{"compound": "BaAsS2", "space_group": "P2_1/c", "method": "r²SCAN+rVV10", "hull distance [meV/atom]": 27, "cohesion energy [eV/atom]": 4.22, "calculated density [g/cm^3]": 4.15}
{"compound": "CuAu-I Ga0.5Al0.5As", "system": "n-type carriers", "method": "r²SCAN+SOC", "Seebeck coefficient α for a doping density of 1e+18/cm³ at 300 K [uV/K]": -339, "Seebeck coefficient α for a doping density of 1e+19/cm³ at 300 K [uV/K]": -161, "Seebeck coefficient α for a doping density of 1e+20/cm³ at 300 K [uV/K]": -59, "Seebeck coefficient α for a doping density of 1e+21/cm³ at 300 K [uV/K]": -37}
{"compound": "ordered In0.5Al0.5Se", "space_group": "C2/c", "method": "HSE06+SOC", "relaxation-time-normalized electrical conductivity of the undoped crystal at 300 K [×10¹⁸ per Ω m s]": 2.7e-05, "relaxation-time-normalized electrical conductivity of the undoped crystal at 600 K [×10¹⁸ per Ω m s]": 0.017, "relaxation-time-normalized electrical conductivity of the undoped crystal at 900 K [×10¹⁸ per Ω m s]": 0.19}
{"compound": "2H-AuAlO2", "space_group": "P63/mmc", "system": "at 600 K", "method": "r2SCAN", "single-grain lattice thermal conductivity κl (a axis, 100 nm grain) [W/(m·K)]": 14, "κL ∥ b (within one 100 nm grain) [W/(m·K)]": 14, "intragranular κ_lat along the c axis (grain size 100 nm) [W/(m·K)]": 7.9}